Computed values

formula, system, theory, remark, result
ALD surface step MoO₂I₂* + H* → MoO₂I* + HI* on Mo(110) with 10.7 nm⁻² of preadsorbed H, periodic surface cell of 1.12 square nanometres, harmonic transition-state theory on r2SCAN+rVV10//rev-vdW-DF2, "the same calculation in rev-vdW-DF2 missed its lab check on clean surfaces' barriers; it may split as it lands; the path's real top is probably higher; only an estimate, as no saddle converged; may be too fast, as any rise to the separated fragments isn't counted", "log10 k_fwd (s⁻¹ per site, unit coverages) at 200 °C -14.6; log10 k_fwd (s⁻¹ per site, unit coverages) at 300 °C -9.7"
reaction H2O2* → 2 OH* on Rh(111) precovered with 1.3 hfac per nm², "1.57 nm² cell, hfac: hexafluoroacetylacetonate", harmonic transition-state theory on optB88-vdW//rev-vdW-DF2, the same calculation in rev-vdW-DF2 missed its lab check on clean surfaces' barriers; an adsorbed state may be short-lived; the saddle is mainly another motion than the bond's breaking, log10 of the forward rate coefficient in s⁻¹ at 200 °C 11.9; log10 of the forward rate coefficient in s⁻¹ at 300 °C 11.9; log10 of the forward rate coefficient in s⁻¹ at 400 °C 11.9
reaction Ru(C6H6)(chd)* → Ru(C6H6)* + chd* on Ru(10-15) precovered with 1.2 chd per nm², "1.69 nm² cell, chd: 1,3-cyclohexadiene", harmonic transition-state theory on rev-vdW-DF2, "this method missed its lab check on clean surfaces' barriers; an adsorbate's ring lies on the surface, and has nearly left its metal; DFT didn't follow the whole path; may be too fast, as any rise to the separated fragments isn't counted", log10 of the forward rate coefficient in s⁻¹ at 200 °C 11.3; log10 of the forward rate coefficient in s⁻¹ at 300 °C 11.5; log10 of the forward rate coefficient in s⁻¹ at 400 °C 11.6
elementary step cyclo[CH₂CH₂CH₂CH₂CH₂CH₂CH₂CH₂]* → cyclo[CH₂CH₂CH₂CH₂CH₂CH₂CH₂CH]* + H* on η2-phase CuAl(001) with mixed Al/Cu termination (lattice setting b < c < a), -, harmonic transition-state theory on r2SCAN+rVV10//rev-vdW-DF2, the same calculation in rev-vdW-DF2 missed its lab check on barriers, "log10 of the forward rate coefficient in s⁻¹ at 200 °C -2.3; log10 of the forward rate coefficient in s⁻¹ at 300 °C 0.2; log10 of the forward rate coefficient in s⁻¹ at 400 °C 2.0; log10 of the reverse rate constant in s⁻¹ at 300 °C, per site at unit coverages 0.7; log10 of the fraction of gas-phase collisions with the surface that lead to reaction at 300 °C -11.0"
conversion of the ring species cyclo[CCHCH(O)CHCH]* to cyclo[CCCHCH(O)CH]* with release of H* onto Ir(100), -, harmonic transition-state theory on optB88-vdW//rev-vdW-DF2, the same calculation in rev-vdW-DF2 missed its lab check on barriers, "log10 of the forward rate coefficient in s⁻¹ at 200 °C 8.6; log10 of the forward rate coefficient in s⁻¹ at 300 °C 9.4; log10 of the forward rate coefficient in s⁻¹ at 400 °C 10.0; log10 of the reverse rate constant in s⁻¹ at 300 °C, per site at unit coverages 8.0"